Simulation summary

MS-PBEl run on tetragonal RbLiCdTe2 [I-4m2] finished: average volume per atom = 34.1 Å^3/atom
r²SCAN run on orthorhombic Ti5Nb [Amm2], (110) slab, film 7.8 angstroms in thickness finished: surface energy γ = 2.06 J/m^2
r²SCAN run on orthorhombic MoPt5 [Cmmm], (010) slab, film 17.7 angstroms in thickness finished: calculated VBM–CBM gap = 0.00 eV
r²SCAN+SOC run on D019 Ti3Sn finished: density of states within about 0.4 eV of the Fermi energy = 1.103 states/eV per atom
BEEF-vdW run on orthorhombic Sc6Rh5Ge [Immm], (001) slab, film 20.5 angstroms in thickness (remark: doubtful: it includes the strain energy of another functional's geometry) finished: surface energy γ = 1.53 J/m^2
r²SCAN+rVV10 run on rhombohedral Th2S2SeH2 [R-3m], two-dimensional crystal, 3 monolayers finished: conduction band minimum below the vacuum level = 4.45 eV
LDA run on Ba2PN3 [P-1], (001) surface, 12.5 Å film finished: conduction band minimum below the vacuum level = 1.15 eV
r²SCAN0 run on cubic NbNi3Se4 [P-43m], Pt_Ni, site fraction 1/12 finished: calculated largest eigenvalue gap in the neighborhood of the Fermi level = 1.508 eV, calculated electronic gap between occupied and empty levels = 1.508 eV, net spin magnetisation per cell = 12 μ_B, largest atomic spin magnetic moment = 1.485 μ_B
PBEsol run on YNiCuZn [R3m], neutral Zn vacancy, 32-atom cell, from the pure elements finished: defect formation enthalpy ΔHf = 1.94 eV
PBEsol run on orthorhombic SrSn2Te3 [Pmc21], Bi_Sn (6-fold site), site fraction 1/8 finished: substitution energy = 0.73 eV
r²SCAN run on monoclinic ordered Sc3As2Se0.5S0.5 [C2] finished: average distance between Se and its 6 nearest neighbours = 2.771 Å, average distance between S and its 6 nearest neighbours = 2.705 Å
r²SCAN run on tetragonal TaTi2Mo5 [P42/mmc] finished: formation energy = -0.10 eV/atom
r²SCAN+D3(BJ) run on Hf2TiS2Se4 [C2/m], sheet, 1 layer finished: VBM depth below vacuum = 5.86 eV
PBEsol run on cubic RhGaSb [F-43m], (110) slab, film 10.8 angstroms in thickness finished: surface energy γ = 1.00 J/m^2
SevenNet-l3i5 (machine-learned potential) run on cubic TiIrPdCu [F-43m], (110) slab, film 6.4 angstroms in thickness finished: surface energy γ = 1.40 J/m^2
r²SCAN run on orthorhombic Ag5CuSn2 [Fmm2], Zn_Ag (site 2 of 5), site fraction 1/20 finished: density of states within about 0.4 eV of the Fermi energy = 0.250 states/eV per atom
r²SCAN run on orthorhombic Sc2TiO5 [Cmc21], Mn_Sc (site 1 of 2), site fraction 1/12 finished: net spin magnetisation per cell = 4 μ_B, largest atomic spin magnetic moment = 3.414 μ_B
LDA run on hexagonal TaIrCo [P63/mmc], Nb_Ta, 16.7% Nb-doped finished: density of states within about 0.4 eV of the Fermi energy = 0.688 states/eV per atom
PBEsol+DMFT run on tetragonal BaFeRhP2 [I-4m2], (100) slab, film 7.7 angstroms in thickness (remark: doubtful: the result may have an error that comes from the set-up or the analysis) finished: quasiparticle mass enhancement = 4.324
r²SCAN+rVV10+SOC run on Al3GaP3Sb [Amm2] finished: electron band mass = 0.31 m₀
PBEsol run on orthorhombic Fe5Si [Cmmm], (010) slab, film 5.9 angstroms in thickness finished: density of states within about 0.2 eV of the Fermi energy = 1.085 states/eV per atom, spin polarization near the Fermi level = -4.06 %, largest atomic spin magnetic moment = 2.320 μ_B
PBEsol run on Pt2AgGa2 [P4/mbm] finished: elastic stiffness constant C33 = 332.9 GPa, elastic stiffness constant C44 = 51.40 GPa, Poisson's ratio νH in the Hill approximation = 0.355, vL (polycrystal) = 4.283 km/s, transverse acoustic velocity vT in polycrystalline form = 2.033 km/s, Debye temperature from elastic constants = 273.1 K
PBEsol run on GaAlN2, (010) film, about 8 Å thick finished: a = 2.927 Å, b = 5.861 Å, average nearest-neighbor distance = 2.036 Å, geometric thickness (center to center of the outermost atoms) = 6.283 Å
HISS run on monoclinic ordered Hf0.5Zr0.5Se1.5Te0.5 [C2/m], two-dimensional crystal, 1 layer thick finished: calculated smallest valence-to-conduction band gap at the same k-point = 0.918 eV
N12 run on tetragonal V2Pt9Zn [P4/mmm], v_Pt⁰ (site 3 of 4), supercell of 48 atoms finished: density of states within about 0.4 eV of the Fermi energy = 0.919 states/eV per atom, spin polarization near the Fermi level = 34.54 %, net spin magnetisation per cell = 4.689 μ_B, largest atomic spin magnetic moment = 0.822 μ_B
PBEsol+SOC run on monoclinic NdY3S6 [P21/m] finished: net magnetization = 0.30 Bohr magnetons per atom
MS0 run on tetragonal LaIr4B4 [P42/n] finished: density of states within about 0.4 eV of the Fermi energy = 0.316 states/eV per atom
SOGGA run on tetragonal RbMgAgTe2 [I-4m2], (100) slab, film 6.7 angstroms in thickness finished: surface energy γ = 0.50 J/m^2
r²SCAN run on IrSn4 [Ccce], (010) surface, 23.0 Å film (remark: doubtful) finished: density of states within about 0.2 eV of the Fermi energy = 0.325 states/eV per atom
PBEsol run on monoclinic ordered Hf0.375Ti0.625Si [Pm], Ge_Si (site 4 of 8), site fraction 1/16 finished: substitution energy = 0.42 eV
PET-MAD-S 1.6 (machine-learned potential) run on WMoC2 [Imm2], (100) surface, 4.3 Å film finished: surface energy γ = 3.78 J/m^2
PBEsol run on monoclinic La4CSe3 [P2/c] finished: density of states within about 0.4 eV of the Fermi energy = 0.395 states/eV per atom